{"formula": "reaction RuO4* → RuO3* + O* on Al-terminated RuAl(100) precovered with 16.7 O per nm²", "case": "1.07 nm² cell", "xc": "harmonic transition-state theory on rev-vdW-DF2", "remark": "this method missed its lab check on clean surfaces' barriers; the surface itself rearranges; the layer rearranges into a lower form than its reference; an adsorbed state may be short-lived; the layer has a lower arrangement that the search missed; may be too fast, as any rise to the separated fragments isn't counted; a reactant or product has no intact minimum", "log10 of the reverse rate coefficient in s⁻¹ per surface site at 300 °C, for unit coverages of the reacting species": -8.2}
{"formula": "polar o-HfO2 with 18.8% of the cations replaced by Yb and 4.69% of the O sites left vacant as compensation", "case": "stress-free, one quasi-random Hf26Yb6O61 cell", "xc": "DFT (PBEsol)", "remark": "not checked against measurements; the polar phase is strongly distorted; a more distorted form of the stress-free polar phase is lower; 4f levels left out", "calculated E_gap (counting any defect levels) [eV]": 4.02}
{"formula": "XeF2 on the bare (010) surface of orthorhombic NiSi (Pnma, b the shortest lattice parameter)", "case": "coverage 0.89 per nm², reacted: split into Xe (on Ni) and 2 × F (on Si), 2 Xe-F bonds opened", "xc": "r²SCAN+rVV10", "remark": "the thin slab distorts; the surface is metastable, as it has a lower form", "nonlocal correlation contribution to the adsorption energy (dispersion) [eV]": -0.26}
{"formula": "reaction Mo(C6H6)(CO)(g) + e⁻ → Mo(CO)(g) + C6H6⁺(g) + 2e⁻", "xc": "r²SCAN-D4//ωB97X-D3(BJ)", "remark": "not checked against measurements; the double hybrid and the other functionals disagree", "reaction threshold energy from thermochemistry at 0 K [eV]": 11.49}
{"formula": "Mn at the coincidence-site-lattice interface Ru(0001)/β-Si3N4(0001)", "case": "one solute atom per 1.58 nm², matched at 25:3 surface cells, rotated by 30°, Si3N4 strained by 2.6% and 2.6%", "xc": "DFT (PBEsol)", "remark": "the same calculation in r2SCAN missed its lab check; an idealized interface, with no sites tried inside the Si3N4; includes a transfer of charge that parted faces wouldn't have", "Rice-Wang change in work of separation per solute atom, solute on the Si3N4 fracture surface (negative if embrittling) [eV]": 0.25}
{"formula": "the gas-phase dissociation IrCp(CO)(CNMe) → Ir(CO)(CNMe) + Cp", "case": "CNMe: methyl isocyanide", "xc": "ωB97M-V//ωB97X-D3(BJ)", "remark": "not checked against measurements", "bond strength (BDE, 0 K) [eV]": 3.76}
{"formula": "gas-phase reaction Mo(CH2CHCH2)Cp(CO)2 → Mo(CH2CHCH2)(CO)2 + Cp", "xc": "optB88-vdW//PBE0-D3(BJ)", "remark": "not checked against measurements; a ground state's spin is unsure", "ΔrH(298 K) [kJ mol⁻¹]": 448.4}
{"formula": "aqueous-phase [Ru(NH2OH)2(H2O)4]3+", "case": "octahedral, doublet, ligand bound by 1 O on N and 1 amine N, protonated at O on N and amine N; ligand, in any protonation state: hydroxylamine", "xc": "ωB97M-V/SMD//B3LYP-D4 with no outer waters", "Wiberg bond order from Ru to the ligand's O on N": 0.68, "Wiberg bond order of the Ru–N(amine) bond": 0.48, "minimum ruthenium–water Wiberg bond index": 0.31, "WBI_max(Ru–OH₂)": 0.34}